{"compound": "tetragonal Mg₂Hg₂Al", "space_group": "I4mm", "method": "r2SCAN meta-GGA", "ΔHf [eV per atom]": -0.07}
{"compound": "tetragonal TiWSi", "space_group": "I4mm", "method": "r2SCAN meta-GGA", "ΔHf [eV per atom]": -0.33}
{"compound": "OsIrBe2Si", "space_group": "P4/nmm", "method": "r2SCAN meta-GGA", "ΔHf [eV per atom]": -0.34}
{"compound": "cubic Ac₄PtTl₁₂", "space_group": "Im3̄m", "method": "r2SCAN meta-GGA", "ΔHf [eV per atom]": -0.38}
{"compound": "Na₃Li₃Sc₂F₁₂ garnet", "method": "r2SCAN meta-GGA", "ΔHf [eV per atom]": -3.57}
{"compound": "tetragonal ZnAl₂GeN₄", "space_group": "I4̄", "method": "r²SCAN+rVV10", "ΔHf [eV per atom]": -1.02}
{"compound": "monoclinic K₃SnTe₃", "space_group": "C2/m", "method": "r²SCAN+rVV10", "ΔHf [eV per atom]": -0.98}
{"compound": "MgAl2HfN4", "space_group": "R3m", "method": "r2SCAN meta-GGA", "ΔHf [eV per atom]": -1.58}